First-principles data

transition-state theory on HSE06-D3(BJ)//r2SCAN+rVV10 gives the reaction Si-H* + Si2Cl6 → Si-Si(SiCl3)Cl2* + HCl (ligand exchange on a hydrogen-ended surface; SiCl3 = trichlorosilyl) on Si(111), with one H on each top Si atom (1.15 nm² cell) (remark: not checked against measurements) a log10(k/s⁻¹) from the adsorbed state at 300 °C of -7.7 and a log10(k/s⁻¹) from the adsorbed state at 400 °C of -4.7.